Computed values

Ti3Sn in Pm-3m, Ga substituting for Ti, 1 in 24 by PBEsol => energy of substitution -0.40 eV
Zr2ScP in Cmcm, orthorhombic, point defect Sb_{P}, 1 of 6 replaced by PBEsol => energy of substitution 1.77 eV
hexagonal hafnium diboride, point defect Mn_{Hf}, 1 of 8 replaced by PBEsol => energy of substitution 3.37 eV
ordered CuGa0.5Al0.5Se2 in I-42m, tetragonal, point defect Cd_{Al}, 1 of 5 replaced by PBEsol => energy of substitution 0.98 eV
CdGePAs in Cc, monoclinic, point defect Si_{P}, 1 of 8 replaced by PBEsol => energy of substitution 1.25 eV
ringwoodite (dimagnesium silicate), point defect Rh_{Mg}, 1 of 8 replaced by PBEsol => energy of substitution 5.88 eV
MgTi2Sn in P4/mmm, Au substituting for Mg, 1 in 8 by WC (remark: doubtful: it includes the strain energy of another functional's geometry) => energy of substitution -0.74 eV
NiSr2Si3 in Pmm2, orthorhombic, point defect Co_{Ni}, 1 of 4 replaced by HSE06 => energy of substitution 1.37 eV
Rb2Cs2OBr2 in I4/mmm, tetragonal, point defect S_{O}, 1 of 5 replaced by HSE06 => energy of substitution 0.45 eV
Al7Ag2Y3 in C2/m, monoclinic, point defect Ga_{Al} (6-fold site), 1 of 21 replaced by LDA (remark: doubtful: it includes the strain energy of another functional's geometry) => energy of substitution -0.09 eV
potassium tribromide (KBr3) in R-3m, rhombohedral, point defect Te_{Br} (2-fold site), 1 of 24 replaced by r²SCAN => energy of substitution 1.01 eV
w-boron nitride in P6_3mc, hexagonal, point defect As_{N}, 1 of 36 replaced by PBEsol => energy of substitution 9.57 eV